Computed values

Task: estimate the DFT (r2SCAN) result for a Fe_In center in bixbyite diindium trioxide in Ia-3 (In site of S₆ symmetry, q = +1, 4 unpaired electrons).
Answer: Fe displacement from the ideal lattice site 0.00 Å